trigonal In₃P₂As (P-3m1, #164) by GFN1-xTB (tight binding) => elastic constant C44 92.42 GPa, Poisson's ratio (Hill average) 0.302, longitudinal speed of sound in a polycrystal 4.801 km/s, transverse speed of sound in a polycrystal 2.554 km/s, elastic Debye temperature 314.3 K
tetragonal Cs₂CaI₄ (I4/mmm, #139) by DFT-r2SCAN (remark: without LO-TO splitting) => highest zone-center phonon 187 cm-1
monoclinic Na₃CuAgAuC₆ (Cm, #8) by DFT-PBEsol => hole mass (harmonic mean over directions) 1.085 m_e, shear modulus (Hill average) 22.93 GPa, Young's modulus (Hill average) 58.99 GPa, highest zone-centre vibration of the computed cell 1984 cm⁻¹, energy of mixing from Na3Ag2AuC6 and Na3Cu2AuC6 in the C2/m structure 0.571 meV/atom, Poisson's ratio (Hill average) 0.286
trigonal AlB₇P₈ (P3m1, #156) by DFT-PBEsol => mean lattice thermal conductivity at 300 K 116.5 W/(m K), lattice thermal conductivity across the c axis at 300 K 121.6 W/(m K), lattice thermal conductivity along the c axis at 300 K 106.1 W/(m K), mean lattice thermal conductivity at 300 K with a single isotope of each element 119.1 W/(m K)
InAl5As3P3 (P3m1) by SevenNet-l3i5 (machine-learned potential) => lowest optical phonon at the zone centre (negative if imaginary) 36.34 cm⁻¹
2H-CuAlO₂, +2% biaxial strain in the (11-20) plane, other dimensions held by DFT-r2SCAN => energy relative to the unstrained cell 12.35 meV/atom, mean in-plane stress, positive in tension 9.925 GPa
cubic TiNi₂ (Fd-3m, #227), +1.6% uniaxial strain along [001], other dimensions held by DFT-HSE06 (remark: without LO-TO splitting) => highest zone-center phonon 406 cm-1
CaWO4 (I41/a), -1% uniaxial strain along [001] by DFT-r2SCAN (remark: without LO-TO splitting) => highest zone-center phonon 926 cm-1 [experiment: unstrained CaWO4 (scheelite, I41/a): highest zone-centre phonon = 912 cm⁻¹ (single crystal, Raman, Ag mode)]
tetragonal CaMgGa₂Al (I-4m2, #119) by DFT-r2SCAN => resistivity times mean free path, ρλ (along c) 36.43 10⁻¹⁶ Ω m²
trigonal Li₆OTe₂ (P-3m1, #164) by DFT-HSE06 => calculated band gap 2.38 eV
Mg3Ru (P63/mmc) by DFT-PBEsol => lattice constant a 5.859 Å, lattice constant c 4.635 Å, density 4.193 g/cm³, mean distance to the nearest neighbour 2.788 Å
AlScInN3 (P2/m) by DFT-HSE06 => formation energy -0.90 eV/atom
tetragonal CaScAs (P4/nmm, #129) by DFT (LDA) => calculated band gap 0.00 eV
tetragonal Ga₄NSbPAs (I-4, #82) by DFT-r2SCAN => electron effective mass 0.05 m_e
hexagonal PrAuSi (P6₃mc, #186) by DFT-r2SCAN => magnetic moment 0.71 μB/atom
Ir3Au (R-3m), +2% biaxial strain in the (0001) plane, other dimensions held by DFT-PBEsol => lowest optical phonon at the zone centre (negative if imaginary) 59.10 cm⁻¹